Computed values

Calculations on Ba2Sn3Ge2 (C2/m) with r²SCAN yield an interband contribution to ε$_{2}$ at 3 eV of 18 and an interband contribution to ε$_{2}$ at 5 eV of 6.5. Calculations on Ca$_{2}$GaPd$_{3}$Si$_{4}$ (P$\bar{4}$m2) with r²SCAN yield an interband contribution to ε$_{2}$ at 0.5 eV of 69, an interband contribution to ε$_{2}$ at 0.75 eV of 45, an interband contribution to ε$_{2}$ at 1 eV of 22, an interband contribution to ε$_{2}$ at 1.25 eV of 23, an interband contribution to ε$_{2}$ at 1.5 eV of 18 and an interband contribution to ε$_{2}$ at 2 eV of 10.